HSE06 gives the Al1 As3 B1 In1 (100) surface in Imm2, no. 44 (d_slab = 5.7 Å) a theoretical electronic band gap of 0.00 eV.